Simulation summary

* orthorhombic triiron boride (Pnma): DFT (PBEsol) density of states within about 0.4 eV of the Fermi energy 1.014 states/eV per atom, electron spin polarization in an energy window around EF 9.79 %, largest single-site spin moment (m_max) 2.063 μB
* Sr2SnGeP4 (I-4): DFT (PBEsol) hole effective mass mh* harmonically averaged over directions 0.296 m_e
* cubic LaNi7O12 (Im-3): CHGNet 0.3.0 (machine-learned potential) bulk modulus 145 GPa
* cubic Mo6SnPb (Pm-3), +0.75% equibiaxial strain in (001): r2SCAN meta-GGA atomic volume 17.0 Å3/atom
* monoclinic SnZn2SeS2 (C2/m): DFT (PBEsol) atomic volume 21.1 Å3/atom
* tetragonal V3Ru2 (P4/mmm), +1% equibiaxial strain in (110): DFT (PBEsol) density of states within about 0.2 eV of the Fermi energy 1.159 states/eV per atom, direction-averaged in-plane stress σip (positive for tension) 3.915 GPa
* HfZr2NiSi4 (Pm), -2.25% biaxial strain in the (010) plane: MACE-MPA-0 (machine-learned potential) atomic volume 15.9 Å3/atom
* cubic RbHgBr3 (Pm-3m): r2SCAN meta-GGA atomic volume 34.7 Å3/atom
* rhombohedral elemental fluorine (R-3m), under 4 GPa pressure: HSE06+D3 (remark: doubtful: two programs disagree under rVV10) volume change -25.18 %
* orthorhombic Hf2NbAl (Cmcm), -3% uniaxial strain parallel to [001]: rev-vdW-DF2 density of states within about 0.2 eV of the Fermi energy 0.841 states/eV per atom
* C6H12Cl2HgN4Te3 (P-1): r²SCAN+rVV10 enthalpy of formation -0.11 eV/atom
* orthorhombic BaSnS3 (Cmcm): HSE12+SOC atomic volume 24.5 Å3/atom